DFT results

wurtzite AlN, point defect B_N, 1E20 defects/cm3 of charge +4, B shifted off its lattice site (interstitial-like, adjacent vacancy), no phonon scattering by carriers, direction-averaged by r²SCAN + T-matrix and Boltzmann transport (remark: this method missed its lab check on dopants that give free carriers) -> lattice thermal conductivity at 300 K (with only the defect's mass change) 342 W/(m K)
zinc blende BN, point defect Ga_B, 1 × 10²⁰ neutral defects per cubic centimeter by HSE06 (partly with r²SCAN force constants) + T-matrix and Boltzmann transport (remark: the same calculation in r2SCAN missed its lab check) -> lattice thermal conductivity at 300 K (with only the defect's mass change) 382 W/(m K), lattice thermal conductivity at 300 K (with only the defect's force-constant change) 608 W/(m K)
ZnInGaO4 (R3m), Sb on Zn's site, ordered model, charge +3, no free-carrier scattering, 1e20 defects/cm³, averaged over directions by HSE06 (partly with r²SCAN force constants) + T-matrix and Boltzmann transport (remark: the same calculation in r2SCAN missed its lab check on dopants that give free carriers; the defect's scattering is probably a little low; the real, disordered material conducts heat much less well) -> lattice thermal conductivity at 300 K (free paths limited by boundaries to 20 nm) 4.66 W/(m K), lattice thermal conductivity at 300 K (free paths limited by boundaries to 100 nm) 7.53 W/(m K), lattice thermal conductivity at 300 K (free paths limited by boundaries to 1000 nm) 12.3 W/(m K)
monoclinic Ga2O3, point defect C_O, O site (CN = 3, incl. 2 Ga_tet), net charge +4, off-site C after relaxation, interstitial-vacancy-pair-like, excl. free-carrier scattering, defect conc. 1E20/cm3, direction-averaged by PBEsol (partly with r²SCAN force constants) + T-matrix and Boltzmann transport (remark: the same calculation in r2SCAN missed its lab check on dopants that give free carriers; the defect's scattering is probably a little low; rough, as an atom is too loosely held to be harmonic) -> lattice thermal conductivity at 300 K (with only the defect's force-constant change) 8.17 W/(m K)
β-CSi, point defect P_i, N_defect = 1e20 cm^-3, charge state +5, free-carrier scattering omitted by r²SCAN + T-matrix and Boltzmann transport (remark: this method missed its lab check on dopants that give free carriers; the defect's scattering is probably a little low; may not be converged in the phonon mesh) -> lattice thermal conductivity at 300 K (free paths limited by boundaries to 20 nm) 25.7 W/(m K), lattice thermal conductivity at 300 K (free paths limited by boundaries to 100 nm) 54.9 W/(m K), lattice thermal conductivity at 300 K (free paths limited by boundaries to 1000 nm) 113 W/(m K)
C (Fd-3m, #227), point defect Pd_C, +2 charge state, excluding phonon scattering by free carriers by PBEsol (partly with r²SCAN force constants) + T-matrix and Boltzmann transport (remark: the same calculation in r2SCAN missed its lab check on dopants that give free carriers; rough, as it's largely extrapolated to long waves; from a small supercell, whose images affect the defect strongly) -> lattice thermal conductivity at 300 K (1e21 defects/cm³) 126 W/(m K)
zinc blende Ge0.5Si0.5, point defect Ni_i, ordered model, charge q = 0, n_def = 1×10²⁰ cm⁻³ by HSE06 (partly with r²SCAN force constants) + T-matrix and Boltzmann transport (remark: the same calculation in r2SCAN missed its lab check; the real, disordered material conducts heat much less well; rough, as an atom is too loosely held to be harmonic) -> lattice thermal conductivity at 300 K (free paths limited by boundaries to 20 nm) 8.34 W/(m K), lattice thermal conductivity at 300 K (free paths limited by boundaries to 100 nm) 17.7 W/(m K), lattice thermal conductivity at 300 K (free paths limited by boundaries to 1000 nm) 33.3 W/(m K)
zinc blende AsB, vacancy on B's site, -3 charge state, excluding phonon scattering by free carriers by r²SCAN + T-matrix and Boltzmann transport (remark: this method missed its lab check on dopants that give free carriers; a lower structure may have been missed; this charge state may not be the stable one) -> lattice thermal conductivity at 300 K (1e17 defects/cm³) 1400 W/(m K), lattice thermal conductivity at 300 K (1e18 defects/cm³) 1080 W/(m K), lattice thermal conductivity at 300 K (1e19 defects/cm³) 399 W/(m K), lattice thermal conductivity at 300 K (1e20 defects/cm³) 113 W/(m K), lattice thermal conductivity at 300 K (1e21 defects/cm³) 41.0 W/(m K)